First-principles data

compound & symmetry & system & method & remark & result \\
\hline
AlCu₄In₃O₈ & P2/m & - & PBEsol & - & electron effective mass 0.50 m0 \\
CaCr₂O₆Si & C2 & - & PBE+U & - & formation energy per atom -2.8 eV/atom \\
Mo₂SeTe₇W₂ & P3m1 & - & rev-vdW-DF2 & - & mean atomic volume 25 Å^3/atom \\
Bi5SbTe9 & - & sheet & PBEsol+D3(BJ) & - & direction-averaged hole mass mh (harmonic mean) 1.427 m0 \\
In4Se3S & Pm-3m & +3% uniaxial strain along [111] & PET-OMat-S (machine-learned potential) & - & lowest zone-centre optic mode frequency (negative when imaginary) -25.12 cm⁻¹ \\
1T-PtSSe & - & - & PBE+D3(BJ) & - & mean Fermi velocity ⟨vF⟩ 3.950 10⁵ m/s \\
A15 GaNb₃ & - & - & r2SCAN+rVV10 & doubtful: it includes the strain energy of another functional's geometry & formation energy per atom -0.2 eV/atom \\
As & Cmce & +3% uniaxial strain along [001], other dimensions held & LDA & - & density of electronic states g(E) within roughly 0.2 eV on either side of the Fermi level 0.068 states/eV per atom; strain energy per atom 2.638 meV/atom; longitudinal stress in uniaxial tension (+) or compression (−) 1.351 GPa \\